Computed values

Formula & Case & Method & Remark & Electronic reaction energy [eV] & Reaction free energy with each gas at 1 bar (200 °C) [eV] & Reaction free energy with each gas at 1 bar (300 °C) [eV] & Reaction free energy with each gas at 1 bar (400 °C) [eV] \\
\hline
reaction Ru(tmm)(CO)3(g) + H2(g) → Ru(s) + 2 C2H4(g) + 3 CO(g) & tmm: trimethylenemethane & optB88-vdW//rev-vdW-DF2 & this method missed its lab check, putting depositions too far uphill & 2.59 & 0.21 & -0.27 & -0.74 \\